Computed values

[HSE06 ΔSCF on r²SCAN+rVV10 geometries] bare Si(100) in the p(2×2) buckled-dimer reconstruction, surface Si atom (bonded to 3 Si, and to Nb of the adsorbate; 0.3 Å below the adsorbate-free surface's top heavy atom; one of 2 alike) beside reacted NbCl5 (split into Cl2Nb (on Si) and 3 × Cl (on Si)), at a coverage of 0.85/nm² (remark: its lab check passed, but had no case like this; other products may be lower): Si 2p3/2 core-electron binding energy (CEBE) from the adsorbate-free substrate's vacuum level on a scale anchored to one measured line = 103.94 eV, Si 2p3/2 binding energy shift relative to the substrate peak = -0.35 eV
[HSE06 ΔSCF on r²SCAN+rVV10 geometries] bare β-Si3N4(0001), surface Si atom (bonded to 3 N, and to N of the adsorbate; 0.3 Å below the adsorbate-free surface's top heavy atom) beside reacted SiMe3(NMe2) (split into C4H11NSi (on N and Si), H (on N) and CH3 (on Si)), coverage 0.67 per nm² (remark: its lab check passed, but had no case like this; the surface is metastable, as it has a lower form; other products may be lower): Si 2p3/2 core-electron binding energy (CEBE) from the adsorbate-free substrate's vacuum level on a scale anchored to one measured line = 108.02 eV, Si 2p3/2 binding energy shift relative to the substrate peak = 1.20 eV
[HSE06 ΔSCF on r²SCAN+rVV10 geometries] amorphous SiO2 with 4.1 Si-CH3 per nm² (remark: its lab check passed, but had no case like this; one small patch, and a learned potential made the glass): vacuum-referenced Si 2p3/2 XPS binding energy of the interior component at a depth of roughly 5 Å (calibrated to a single measured peak) = 108.10 eV, vacuum-referenced O 1s XPS binding energy of the interior component at a depth of roughly 5 Å (calibrated to a single measured peak) = 537.28 eV
[r²SCAN ΔSCF on r²SCAN+rVV10 geometries] bare Pd(111), Si atom (in C3H9Si; bonded to 3 C, and to Pd of the surface) of the adsorbed product of the step SiMe3(NMe2) → SiMe3* + NMe2*, coverage 0.95 per nm² (remark: its lab check passed, but had no case like this; the product may have lower forms): Si 2p3/2 core-level binding energy relative to E_F (calibrated against one experimental peak) = 99.25 eV
[PBEsol ΔSCF on r²SCAN+rVV10 geometries] pristine ruthenium (0001) substrate, Si atom (bonded to 3 Ru of the surface) of reacted SiH2I2 (split into Si (on Ru), 2 × H (on Ru) and 2 × I (on Ru)), at a coverage of 0.99/nm² (remark: its lab check passed, but had no case like this; other products may be lower): Si 2p3/2 core-level binding energy relative to E_F (calibrated against one experimental peak) = 98.71 eV
[PBEsol ΔSCF on r²SCAN+rVV10 geometries] bare CoSi2(111), ending in a Si-Co-Si trilayer, Si atom (bonded to 2 H and 2 N) of intact adsorbed SiH2(NHtBu)2, coverage 0.91 per nm² (remark: its lab check passed, but had no case like this; at best metastable, as a reacted form is lower): Si 2p3/2 core-level binding energy relative to E_F (calibrated against one experimental peak) = 101.01 eV, Si 2p3/2 binding energy shift relative to the substrate peak = 1.43 eV
[r²SCAN ΔSCF on r²SCAN+rVV10 geometries] clean amorphous InGaZnO4 surface, Si atom (bonded to 2 H and 2 I, and to O of the surface) of intact adsorbed SiH2I2, at a coverage of 0.86/nm² (remark: its lab check passed, but had no case like this; one small patch, and a learned potential made the glass; at best metastable, as a reacted form is lower): Si 2p3/2 core-electron binding energy (CEBE) from the adsorbate-free substrate's vacuum level on a scale anchored to one measured line = 108.11 eV
[r²SCAN ΔSCF on r²SCAN+rVV10 geometries] bare Si0.5Ge0.5(100), with buckled dimers (p(2×2)), surface Si atom (bonded to 3 Ge; 0.9 Å below the surface's top heavy atom) (remark: one random arrangement of the alloy; less sure, as electrons probably drifted into a level that the hole pulls down): Si 2p3/2 XPS binding energy on the vacuum scale with single-line experimental calibration = 104.36 eV, Si 2p3/2 binding energy shift relative to the substrate peak = 0.15 eV, final-state term of ΔE_B(Si 2p3/2) relative to the substrate peak = -0.34 eV
[r²SCAN ΔSCF on r²SCAN+rVV10 geometries] bare NiSi (010) substrate (Pnma axes, b < a, c), surface Si atom (bonded to 4 Ni, and to In of the adsorbate; level with the adsorbate-free surface's top heavy atom; one of 2 alike) beside reacted InMe3 (split into CH3In (on Ni and Si) and 2 × CH3 (on Si)), at a coverage of 0.89/nm² (remark: its lab check passed, but had no case like this; the thin slab distorts; the surface is metastable, as it has a lower form; other products may be lower): Si 2p3/2 core-level binding energy relative to E_F (calibrated against one experimental peak) = 99.12 eV, Si 2p3/2 binding energy shift relative to the substrate peak = -0.45 eV, initial-state contribution to the Si 2p3/2 core-level shift relative to the substrate peak = -0.25 eV, final-state term of ΔE_B(Si 2p3/2) relative to the substrate peak = -0.20 eV
[PBEsol ΔSCF on r²SCAN+rVV10 geometries] TiSi2(001) (Strukturbericht C54, clean surface), surface Si atom (bonded to H, 2 Si and 4 Ti; level with the adsorbate-free surface's top heavy atom) beside reacted SiHMe3 (split into C3H9Si (on Si and Ti) and H (on Si and Ti)), at a coverage of 0.64/nm² (remark: its lab check passed, but had no case like this; the thin slab distorts; the surface is metastable, as it has a lower form; other products may be lower): Si 2p3/2 core-level binding energy relative to E_F (calibrated against one experimental peak) = 99.62 eV, Si 2p3/2 binding energy shift relative to the substrate peak = 0.47 eV
[HSE06 ΔSCF on r²SCAN+rVV10 geometries] amorphous Al2O3 with 7.2 OH groups/nm², Si atom (bonded to 4 Br, and to O of the surface) of intact adsorbed SiBr4, at a coverage of 0.90/nm² (remark: its lab check passed, but had no case like this; one small patch, and a learned potential made the glass; the surface is metastable, as it has a lower form; at best metastable, as a reacted form is lower): Si 2p3/2 core-electron binding energy (CEBE) from the adsorbate-free substrate's vacuum level on a scale anchored to one measured line = 108.31 eV
[RPBE ΔSCF on r²SCAN+rVV10 geometries] bare RuAl (110) substrate, Si atom (in C6H15NSi; bonded to H and N, and to 2 Ru and Al of the surface) of reacted SiH3(NiPr2) (split into C6H15NSi (on Al and Ru) and 2 × H (on Ru)), at a coverage of 1.00/nm² (remark: its lab check passed, but had no case like this; other products may be lower): Si 2p3/2 core-level binding energy relative to E_F (calibrated against one experimental peak) = 99.81 eV